{"formula": "hydrogenated amorphous silicon, with 10% H (modelled as H12Si108)", "case": "reaction Si-H + HBr → Si-Br + H2 of one molecule with one Si-H bond, at one 1.5 Å bond picked as typical, with the attacked Si bonded to H at 1.50, Si at 2.33, Si at 2.35 and Si at 2.48 Å, and the leaving H to 1 Si", "xc": "PBE0-D3(BJ) on r²SCAN+rVV10 geometries", "remark": "not checked against measurements; a learned potential made the glass; some cells of the glass have a lower form", "ΔE(free molecule + empty glass → pre-reaction complex) [eV]": 0.84}
{"formula": "borosilicate glass (Si30B8O72 model, Si:B = 15:4)", "case": "reaction Si-O + HCl → Si-Cl + H-O of one molecule with one Si-O bond, one typical bond, r = 1.61 Å, θ(Si–O–Si) = 144°, nearest neighbors of attacked Si: 4 O, of leaving O: 2 Si", "xc": "rev-vdW-DF2 on r²SCAN+rVV10 geometries", "remark": "not checked against measurements; the glass is a bond-switching model", "ΔE(free molecule + empty glass → pre-reaction complex) [eV]": -0.39}
{"formula": "amorphous GeSe2 network", "case": "reaction Se-Se + HCl → Se-Cl + H-Se of one molecule with one Se-Se bond, at one 2.4 Å bond picked for a low transition state, with the attacked Se bonded to 1 Ge and 1 Se, and the leaving Se to 1 Ge and 1 Se at an angle of 94° to the bond", "xc": "rev-vdW-DF2 on r²SCAN+rVV10 geometries", "remark": "not checked against measurements; a learned potential made the glass", "ΔE(free molecule + empty glass → pre-reaction complex) [eV]": 0.14}
{"formula": "amorphous HfAl2O5", "case": "reaction Hf-O + H2 → Hf-H + H-O of one molecule with one Hf-O bond, at one 2.07 Å bond picked for a low product, with the attacked Hf bonded to 7 O, and the leaving O to 2 Al and 1 Hf at angles of 103° and 104° to the bond", "xc": "r²SCAN on r²SCAN+rVV10 geometries", "remark": "not checked against measurements; a learned potential made the glass; the search is unsure in glasses with a metal", "ΔE(free molecule + empty glass → pre-reaction complex) [eV]": 0.66}